First-principles data

mBEEF run on Sr-La-Li-Mg compound SrLa3LiMg (space group I4/mmm) (remark: doubtful: it includes the strain energy of another functional's geometry) finished: energy of mixing from SrLa3Mg2 and SrLa3Li2 in the P4/mmm structure = 4.708 meV/atom